Simulation summary

With r²SCAN, we obtain for Ba$_2$CuAu [Pmc2$_1$] a reflectance (450 nm) of 41 %, a reflectance (550 nm) of 54 %, a reflectance (633 nm) of 57 % and a reflectance (650 nm) of 57 %.
With r²SCAN, we obtain for Fe$_2$CoAl [F$\bar{4}$3m] a reflectance (450 nm) of 52 %, a reflectance (550 nm) of 57 %, a reflectance (633 nm) of 57 % and a reflectance (650 nm) of 59 %.
With r²SCAN+rVV10, we obtain for CuPd$_5$Te$_8$ [F$\bar{4}$3m] a reflectance (450 nm) of 61 %, a reflectance (550 nm) of 63 %, a reflectance (633 nm) of 55 % and a reflectance (650 nm) of 56 %.
With r²SCAN, we obtain for Rh$_6$In$_5$Ga [Cmmm] a reflectance (450 nm) of 43 %, a reflectance (550 nm) of 47 %, a reflectance (633 nm) of 50 % and a reflectance (650 nm) of 50 %.
Calculations on Sc$_2$MgAu$_2$ [P4/mbm] with r²SCAN yield a reflectance (450 nm) of 55 %, a reflectance (550 nm) of 59 %, a reflectance (633 nm) of 58 % and a reflectance (650 nm) of 59 %.
Calculations on IrZn$_3$ [P6$_3$/mmc] with r²SCAN yield a reflectance (450 nm) of 51 %, a reflectance (550 nm) of 60 %, a reflectance (633 nm) of 60 % and a reflectance (650 nm) of 62 %.
Calculations on Y$_8$PTe$_3$Se$_3$ [R$\bar{3}$m] with r²SCAN+rVV10 yield a reflectance (450 nm) of 25 %, a reflectance (550 nm) of 40 %, a reflectance (633 nm) of 47 % and a reflectance (650 nm) of 48 %.
With r²SCAN, we obtain for SrCaZn$_2$Sn$_2$ [P$\bar{3}$m1] a reflectance (450 nm) of 45 %, a reflectance (550 nm) of 59 %, a reflectance (633 nm) of 61 % and a reflectance (650 nm) of 60 %.